Calculated properties

imidazole adsorbed on bare θ-TaN(0001), ending in Ta, coverage 1.12 per nm², intact by r2SCAN+rVV10 (remark: the surface is metastable, as it has a lower form) -> net QTAIM charge of the adsorbate -1.68 e, ΔΦ -1.17 eV
gaseous Ru(C2H4), name: (ethylene)ruthenium by ωB97M-V without VV10//ωB97X-D3(BJ) -> magnitude of the dipole moment 2.01 D
cyclo[C(CH₂CH₃)CH₂CH₂CH₂CH₂]* → cyclo[C(CH₂CH₃)CH₂CH₂CH₂CH]* + H* on Ru(101̄1) by RPBE//rev-vdW-DF2 (remark: not checked against measurements) -> energy change of the surface reaction, each species adsorbed on its own -0.50 eV
gas-phase dissociation Rh(C5Me5)(CO)2 → Rh(C5Me5)(CO) + CO by r2SCAN-D4//ωB97X-D3(BJ) (remark: not checked against measurements; a ground state's spin is unsure) -> energy required to break the bond at T = 0 K 2.56 eV
180° domain wall on the (314̄0) plane in wurtzite ZnSe, an IDB* with a kink every 3½ cells, whose step moves those kinks by LDA on r2SCAN+rVV10 geometries (remark: not checked against measurements) -> areal energy density of the domain wall 173.1 mJ/m², energy barrier for domain-wall motion by one step, per unit area 66.4 mJ/m²
elementary step AlH₂(CH₃)* → AlH₂* + CH₃* on NiAl(110) with mixed Al/Ni termination by r2SCAN+rVV10//rev-vdW-DF2 (remark: the same calculation in rev-vdW-DF2 missed its lab check) -> barrier height from the adsorbed reactant to the transition state 0.85 eV, transition-state energy relative to the gas-phase reactant -1.71 eV
wurtzite GaN, interstitial Mo atom (Moᵢ), net spin 0 μB at charge +4 and 1 μB at charge +3, in a metastable form at charge +3 by HISS + one-dimensional multiphonon theory with HSE06 coupling (remark: a lower electronic state was found; an unsure charge correction; the repulsion is overstated; such values missed their lab check badly, and real capture can be far faster) -> hole-capture cross section of the +3 charge state at 300 K, direct multiphonon process 2.5e-21 cm²
amorphous form of InGaZnO₄, Zn atom (bonded to 4 O; 3.60 Å from the defect) at an O vacancy holding one H (charge -1; as H on metal; the missing O was bonded to 1 In, 1 Ga and 1 Zn; nearest metals Ga at 1.8 Å, Zn at 2.1 Å, In at 2.6 Å, Zn at 2.7 Å and Zn at 3.3 Å) by DFT-r2SCAN (remark: not checked against measurements; a learned potential made the glass; it may ionize in a larger cell; metals trap two of the electrons, and in HSE06 such forms are almost never as stable as charge +1; includes a lasting rearrangement of the glass; without the cell's charged background, about 0.2 eV higher per unit of positive charge; with the core hole its sign may differ) -> initial-state Zn 1s binding energy relative to the average for zinc in the defect-free film 0.37 eV, Zn 1s binding energy shift in the initial-state approximation, relative to the same atom without the defect 0.16 eV